First-principles data

## AgCuSe [Pnma, orthorhombic]
r2SCAN+rVV10 results
D_calc: 7.45 g/cm³
E_compound − E_competing phases: 37 meV per atom
cohesive energy (E_coh): 3.44 eV/atom
measured: AgCuSe (eucairite (orthorhombic)): density 7.887 g/cm³ (298 K, X-ray diffraction)

## KSO3F·H2O [Cc, monoclinic]
r2SCAN+rVV10 results
D_calc: 2.23 g/cm³
cohesive energy (E_coh): 4.00 eV/atom

## BaAl2S4 [Fdd2, orthorhombic]
DFT (r2SCAN) results
D_calc: 2.96 g/cm³
E_compound − E_competing phases: 31 meV per atom
cohesive energy (E_coh): 4.71 eV/atom

## NaAgO2 [P21/c, monoclinic]
DFT (r2SCAN) results
D_calc: 5.23 g/cm³
cohesive energy (E_coh): 3.17 eV/atom

## Mn2VO4 [C2/c, monoclinic]
r2SCAN+U results
D_calc: 4.78 g/cm³
E_compound − E_competing phases: 5 meV per atom

## AlBO3 [P21/c, monoclinic]
DFT (r2SCAN) results
D_calc: 3.69 g/cm³
E_compound − E_competing phases: 41 meV per atom
cohesive energy (E_coh): 6.58 eV/atom

## Ba3Tm2O6 [Cmcm, orthorhombic]
hybrid DFT (HSE06) results
D_calc: 7.06 g/cm³
E_compound − E_competing phases: 28 meV per atom

## Co2FeSe4 [C2/m, monoclinic]
DFT (r2SCAN) results
D_calc: 6.66 g/cm³
E_compound − E_competing phases: 56 meV per atom
cohesive energy (E_coh): 3.76 eV/atom
N(E_F): 0.18 per eV per atom